Calculated properties

Pb2Zn3S2Se3 (R3m, rhombohedral) / r2SCAN meta-GGA / formation energy from the elements -0.68 eV atom⁻¹
LiMgGaO3 (Imm2, orthorhombic) / r2SCAN meta-GGA / formation energy from the elements -2.48 eV atom⁻¹